Simulation summary

* disodium peroxide (NaO) in C2/m, no. 12: DFT (r2SCAN) mean distance from the Na site to its 5 nearest neighbours 2.321 Å
* Na2PdS2 in Cmc21, no. 36: HSEsol volume 19.5 Å³ per atom